Calculated properties

Crystal	Symmetry	Method	Bulk modulus [GPa]
tetragonal MnGa2	P4/mmm	PET-OMat-S (machine-learned potential)	99